Task: estimate the r2SCAN result for cubic V₂MoTc [Fm-3m] (spin-orbit: if heavy).
Answer: ρph(300 K) along the best-conducting direction (r2SCAN, SOC-corrected where applicable) 5.72 μΩ·cm, ρ_max/ρ_min over directions (r2SCAN, SOC-corrected where applicable) 1.00, phonon contribution to the resistivity at 77 K from Ziman's formula with the r2SCAN functional and any spin-orbit coupling (SOC) correction 0.49 μΩ·cm, (1/ρ)(dρ/dT) of the phonon-limited resistivity at 300 K in r2SCAN with any SOC correction 0.399 % per K, τ_Drude (300 K, r2SCAN, SOC-corrected where applicable) 15.7 fs and unscreened plasma frequency (r2SCAN, spin-orbit corrected where applicable) 7.39 eV